First-principles data

rev-vdW-DF2 gives the decomposition of surface-bound HCOOH to surface-bound CHOH and oxygen adatom on Ni(111) a length of the breaking O-C bond in the transition state of 1.97 Å, a modulus of the imaginary harmonic frequency of the transition structure on a rigid slab of 209 cm-1, a net Bader charge on the adsorbate in the activated complex of -0.64 e and a zero-point energy correction to the forward activation energy of -0.04 eV.
r2SCAN on r2SCAN+rVV10 geometries predicts that one N2 molecule in SiO₂ (amorphous, Si:OH = 6:1, model formula Si₃₆O₇₅H₆) (at one cell's lowest site, centred 3.01 Å from the nearest atom of the undisturbed glass, closest contact N to O 3.02 Å) (remark: not checked against measurements; the glass is a bond-switching model) has an insertion energy (from the gas phase, negative when bound) of -0.02 eV.